{"compound": "barium disilicide", "space_group": "P63/mmc", "method": "r²SCAN", "E_form [eV/atom]": -0.43, "experiment": "BaSi2 (Pnma): formation enthalpy -36.6 kcal/mol (298 K)"}
{"compound": "delafossite PdCoO2", "space_group": "R-3m", "system": "biaxial ε∥ = +1.2%, (0001) plane", "method": "vdW-DF2", "average DOS within approximately ±0.2 eV of the Fermi level [states/eV per atom]": 0.247, "mean carrier speed at the Fermi energy [10⁵ m/s]": 3.659, "energy relative to the unstrained structure [meV atom⁻¹]": 3.211, "⟨σ∥⟩ (tension positive) [GPa]": 3.657}